DFT results

With r2SCAN meta-GGA, we obtain for HfNbSi2 (#26) a mean Bader basin volume (Hf) of 13.8 Å³, a mean Bader basin volume (Nb) of 15.6 Å³ and a mean Bader basin volume (Si) of 17.5 Å³.
With r2SCAN+U, we obtain for Li2TlCoO4 (#121) a mean Bader basin volume (Li) of 3.0 Å³, a mean Bader basin volume (Tl) of 18.5 Å³, a mean Bader basin volume (Co) of 9.5 Å³ and a mean Bader basin volume (O) of 15.0 Å³.
Calculations on Sc2Pt2In3Al (#8) with r2SCAN meta-GGA yield a mean Bader basin volume (Sc) of 12.4 Å³, a mean Bader basin volume (Pt) of 28.8 Å³, a mean Bader basin volume (In) of 22.2 Å³ and a mean Bader basin volume (Al) of 9.0 Å³.
Calculations on RaZrO3 (#221) with r2SCAN meta-GGA yield a mean Bader basin volume (Ra) of 24.9 Å³, a mean Bader basin volume (Zr) of 10.0 Å³ and a mean Bader basin volume (O) of 13.9 Å³.
Calculations on Ba2Zn3InGa4 (#115) with r2SCAN meta-GGA yield a mean Bader basin volume (Ba) of 26.4 Å³, a mean Bader basin volume (Zn) of 19.9 Å³, a mean Bader basin volume (In) of 25.0 Å³ and a mean Bader basin volume (Ga) of 22.7 Å³.
With r2SCAN+rVV10, we obtain for SrGe2As2 (#166) a mean Bader basin volume (Sr) of 19.4 Å³, a mean Bader basin volume (Ge) of 19.8 Å³ and a mean Bader basin volume (As) of 29.7 Å³.
With r2SCAN meta-GGA, we obtain for Sc2Pd3Cu4 (#12) a mean Bader basin volume (Sc) of 9.9 Å³, a mean Bader basin volume (Pd) of 18.4 Å³ and a mean Bader basin volume (Cu) of 13.9 Å³.
With r2SCAN meta-GGA, we obtain for Nb2V3Ga (#166) a mean Bader basin volume (Nb) of 17.1 Å³, a mean Bader basin volume (V) of 13.1 Å³ and a mean Bader basin volume (Ga) of 16.6 Å³.